{"formula": "TcLi4O5", "sg": "I4/m, No. 87", "xc": "HSE", "net spin moment [Bohr magnetons per atom]": 0.0}
{"formula": "ScAuGe2Se4", "sg": "I4/mmm, No. 139", "xc": "r2SCAN+rVV10", "net spin moment [Bohr magnetons per atom]": 0.0}
{"formula": "CuZrSb", "sg": "P6_3/mmc, No. 194", "xc": "r²SCAN", "net spin moment [Bohr magnetons per atom]": 0.0}
{"formula": "Ca2Tl5Sb", "sg": "P4/mmm", "xc": "r²SCAN", "net spin moment [Bohr magnetons per atom]": 0.0}